Calculated properties

1. amorphous In-Ga-Zn oxide (In:Ga:Zn = 1:3:6), O atom (bonded to 1 In and 2 Zn; 2.98 Å from the defect) at interstitial H (charge -1; as H on metal; nearest metals Zn at 1.7 Å, Zn at 1.7 Å, Zn at 3.1 Å, Zn at 3.1 Å and Zn at 3.3 Å): DFT-r2SCAN (remark: such values missed their lab check; a learned potential made the glass; usually not the lowest form at this charge) C_Q (e²qQ/h) of ¹⁷O 4.31 MHz, EFG tensor asymmetry 0.45
2. amorphous In-Ga-Zn oxide (In:Ga:Zn = 3:2:1), O atom (bonded to 1 In, 1 Ga and 1 Zn; 3.50 Å from the defect) at an O vacancy (charge 0; the missing O was bonded to 1 In, 2 Ga and 1 Zn; nearest metals In at 1.6 Å, Ga at 1.6 Å, Ga at 2.7 Å, Zn at 3.1 Å and Ga at 3.2 Å): DFT-r2SCAN (remark: such values missed their lab check; a learned potential made the glass; the structure isn't a minimum in HSE06; the sign means little, as η is near 1) C_Q (e²qQ/h) of ¹⁷O -4.30 MHz, EFG tensor asymmetry 0.99
3. In-Ga-O in the amorphous phase (In:Ga at. ratio 1:1), O atom (bonded to 2 In and 1 Ga; to 3 In and 1 Ga without the defect; 2.86 Å from the defect) at interstitial H (charge -1; as a hydroxyl; nearest metals Ga at 2.5 Å, In at 2.5 Å, In at 2.7 Å, In at 2.7 Å and In at 2.8 Å): LAK on r²SCAN geometries (remark: such values missed their lab check; a learned potential made the glass; it may ionize in a larger cell; metals trap two of the electrons, and in HSE06 such forms are almost never as stable as charge +1; includes a lasting rearrangement of the glass) C_Q (e²qQ/h) of ¹⁷O -3.23 MHz
4. In-Zn-O in the amorphous phase (In:Zn at. ratio 1:1), O atom (bonded to 1 In and 2 Zn; 2.95 Å from the defect) at interstitial H (charge -1; as H on metal; nearest metals In at 1.8 Å, Zn at 2.6 Å, In at 3.1 Å, Zn at 3.1 Å and Zn at 3.1 Å): LAK on r²SCAN geometries (remark: such values missed their lab check; a learned potential made the glass; usually not the lowest form at this charge) C_Q (e²qQ/h) of ¹⁷O 3.71 MHz